| crystal | space group | system | functional | remark | result |
|---|---|---|---|---|---|
| (101)-oriented α-cristobalite SiO₂ with a single-silanol surface concentration of 4.9 × 10¹⁴ cm⁻² | - | C atom (in C2H6ClSi; bonded to 3 H and Si; one of 2 alike) of the adsorbed product of the step O-H* + SiMe3Cl → O-SiMe2Cl* + CH4, at a coverage of 0.61/nm² | HSE06 ΔSCF on r²SCAN+rVV10 geometries | not checked against measurements; the product may have lower forms | C 1s core-level shift with respect to C bound to 3 H and Si in gaseous trimethylchlorosilane -0.11 eV |
| wurtzite Al₀.₇₅Sc₀.₂₅N doped with 16.7% Y on the cation sites | - | (0001) film, -2% biaxial strain, one Al₂₈Sc₁₂Y₈N₄₈ SQS, single-domain | DFT-r2SCAN | the same calculation in r2SCAN+rVV10 missed its lab check | substrate-clamped piezoelectric constant d33,f in the out-of-plane direction 8.38 pm/V |
| amorphous InGaZnO₄ with 6.9 OH groups/nm² | - | surface O atom (bonded to 2 Ga and In, and to Zn of the adsorbate; 2.4 Å below the adsorbate-free surface's top heavy atom) beside intact adsorbed ZnCl2, at a coverage of 0.86/nm² | r²SCAN ΔSCF on r²SCAN+rVV10 geometries | its lab check passed, but had no case like this; one small patch, and a learned potential made the glass; the surface is metastable, as it has a lower form; a bond of the surface opens | EB(O 1s) (adsorbate-free surface E_vac = 0, calibrated to one experimental line) 535.99 eV; O 1s CLS relative to the substrate component 1.45 eV; O 1s XPS shift due to initial-state effects, measured from the substrate's own peak 1.34 eV; screening component of the substrate-referenced oxygen 1s binding-energy shift 0.11 eV |
| wurtzite GaN doped with 4.17% B on the cation sites | - | (0001) film, -2% biaxial strain, Ga₄₆B₂N₄₈ SQS cell, homogeneous polarization switching via the h-BN-like structure | r²SCAN+rVV10 | - | ferroelectric polarization Ps along c, half of the total reversal 2P_s 144.9 μC/cm²; mean anion–cation relative displacement 1.332 Å; path-averaged Z* per anion -2.91 e |
| one H2O molecule incorporated in a-In₂O₃ (intact or as two OH groups) | - | at a site beside a void where it rests at charge 0 as two hydroxyls, with O bonded to In at 2.16 Å, In at 2.29 Å, In at 2.31 Å, and O bonded to In at 2.12 Å, In at 2.24 Å, In at 2.63 Å | DFT-HSE06 | a learned potential made the glass; not checked against measurements, and a related check on crystals missed; one site in one model | E(2 OH) − E(intact molecule) -0.86 eV |
| CuAl₂ | I4/mcm | isolated [001] nanowire with a diameter of 1.35 nm, made, longitudinal transport at 300 K, one 48-atom Al₃₂Cu₁₆ unit per period | DFT-r2SCAN | not checked against measurements; partly reconstructed from the ideal cut | ballistic quantum conductance at ΔEF = -0.2 eV 6.13 G₀; ballistic quantum conductance at ΔEF = -0.1 eV 7.88 G₀; ballistic quantum conductance at ΔEF = +0.1 eV 7.02 G₀; ballistic quantum conductance at ΔEF = +0.2 eV 7.61 G₀ |
| wurtzite AlN | - | phosphorus dopant on an aluminum site, charge -1, spin 1/2, about Cs symmetry, nucleus: P with 2 N at 1.77 Å, part of the defect and with the most spin | r²SCAN on HSE06 geometries | this charge is never the stable one | Voronoi spin population of the atom 0.492 electrons |
| rock-salt MgO with 1 Be for Mg in 16 formula units | - | (111) film at -1% biaxial strain, space group Cm | DFT (LDA) | not checked against measurements | deformation energy vs. the unstressed lattice 3.1 meV per formula unit; average biaxial stress (+ tensile, − compressive) -3.4 GPa |